Computed values

orthorhombic Hf4N4AtBr3 (Fmm2) by PET-MAD-S 1.6+D3(BJ) (machine-learned potential) → shear modulus (Hill average) 25.99 GPa, Young's modulus (Hill average) 63.71 GPa, highest zone-centre vibration of the computed cell 759.4 cm⁻¹, energy of mixing from HfNAt and HfNBr in the Pmmn structure 0.500 meV/atom, Poisson's ratio (Hill average) 0.226